First-principles data

At the r²SCAN+U level, LiMn₂(PO₄)₂·2H₂O (P1, No. 1) shows a magnetization M of 0.00 μ_B/atom.
At the optB86b-vdW level, Sr₃As₂S₆ (C2/c, No. 15) shows a magnetization M of 0.00 μ_B/atom.
According to r2SCAN, orthorhombic cadmium tin nitride has a magnetization M of 0.00 μ_B/atom.
According to r²SCAN+rVV10, GaAl₃Sb₄ (Pmn2₁, No. 31) has a magnetization M of 0.00 μ_B/atom.
At the rev-vdW-DF2 level, lead sulphide (P-6m2, No. 187) shows a magnetization M of 0.00 μ_B/atom.
According to r²SCANh, Bi₄GaGe₄O₁₄(AsO₄) (P-1, No. 2) has a magnetization M of 0.00 μ_B/atom.
At the r2SCAN level, Bi₂Hf₂₄Zr₁₁Ge₁₁O₉₆ (P1, No. 1) shows a magnetization M of 0.00 μ_B/atom.
According to r2SCAN, Zr₃Be₂PbSi₂Bi (P3m1, No. 156) has a magnetization M of 0.00 μ_B/atom.
According to r2SCAN, Ta₂Co₃Al (R-3m, No. 166) has a magnetization M of 0.27 μ_B/atom.
According to r2SCAN, Zr₂N₂Te (Immm, No. 71) has a magnetization M of 0.00 μ_B/atom.
According to r2SCAN, Zn19Hf3Zr16NbN40 (Cm) has a magnetization M of 0.00 μ_B/atom.
At the rev-vdW-DF2 level, copper gallium selenide (P2/m, No. 10) shows a magnetization M of 0.00 μ_B/atom.
According to r2SCAN, Ni₂Th₇O₁₂ (I4/mmm, No. 139) has a magnetization M of 0.00 μ_B/atom.
At the r2SCAN level, Cs3Rb2Ti8O18 (Pm) (remark: the magnetic order is undecided) shows a magnetization M of 0.03 μ_B/atom.
According to r2SCAN, ThCu (Cmcm, No. 63) has a magnetization M of 0.00 μ_B/atom.
According to HSE06, Cu₂ZnSiSe₂S₂ (C2, No. 5) has a magnetization M of 0.00 μ_B/atom.